r2SCAN+rVV10 run on Hg2AgRbBr6 (space group C2/c) finished: formation energy per atom = -0.75 eV atom⁻¹
r2SCAN+rVV10 run on Tl3CeNp2S6 (space group C2/m) finished: formation energy per atom = -1.55 eV atom⁻¹
DFT-r2SCAN run on TiEuSiO5 (space group C2/c) finished: formation energy per atom = -3.31 eV atom⁻¹
r2SCAN+rVV10 run on Sc2OBr2 (space group C2/m) finished: formation energy per atom = -2.38 eV atom⁻¹
r2SCAN+rVV10 run on BiSnSb2 (space group P4/mmm) finished: formation energy per atom = 0.03 eV atom⁻¹
DFT-r2SCAN run on Sc3HfNi2 (space group Pmc21) finished: formation energy per atom = -0.33 eV atom⁻¹
r2SCAN+U run on KPu(PO4)2 (space group C2/m) finished: formation energy per atom = -2.65 eV atom⁻¹
DFT-r2SCAN run on Al5InSr5 (space group P-6m2) finished: formation energy per atom = -0.34 eV atom⁻¹
DFT-r2SCAN run on PtPdLa2 (space group Amm2) finished: formation energy per atom = -1.07 eV atom⁻¹
DFT-r2SCAN run on Li5PuSe4 (space group Immm) finished: formation energy per atom = -1.52 eV atom⁻¹
DFT-r2SCAN run on ZnMgEuAs2 (space group P3m1) finished: formation energy per atom = -0.99 eV atom⁻¹
DFT-r2SCAN run on GaPt5Si (space group P4/mmm) finished: formation energy per atom = -0.58 eV atom⁻¹
r2SCAN+rVV10 run on C26H39Cl2N2O4Sc (space group C2) finished: formation energy per atom = -0.29 eV atom⁻¹
r2SCAN+rVV10 run on Bi2RhLa5 (space group Pnma) finished: formation energy per atom = -0.92 eV atom⁻¹
DFT-r2SCAN run on Pt2IrLa4 (space group C2/m) finished: formation energy per atom = -0.96 eV atom⁻¹
r2SCAN+rVV10 run on B2F4 (space group P21/c) finished: formation energy per atom = -2.54 eV atom⁻¹
r2SCAN+rVV10 run on Bi2NaKRb4 (space group P-6m2) finished: formation energy per atom = -0.49 eV atom⁻¹
r2SCAN+rVV10 run on Bi2GaLa (space group P4/mmm) finished: formation energy per atom = -0.57 eV atom⁻¹
DFT-r2SCAN run on Ru2Ag3LiO6 (space group C2/m) finished: formation energy per atom = -0.96 eV atom⁻¹
r2SCAN+rVV10 run on UCdCsTe3 (space group Cmcm) finished: formation energy per atom = -1.04 eV atom⁻¹
r2SCAN+rVV10 run on C16H20BrN (space group P21) finished: formation energy per atom = -0.08 eV atom⁻¹
DFT-r2SCAN run on Sn2CuBa2F14 (space group C2/c) finished: formation energy per atom = -3.06 eV atom⁻¹
DFT-r2SCAN run on AlGa12Zn7 (space group R-3) finished: formation energy per atom = 0.11 eV atom⁻¹
DFT-r2SCAN run on Al4Nb2Ca (space group I4/mmm) finished: formation energy per atom = -0.32 eV atom⁻¹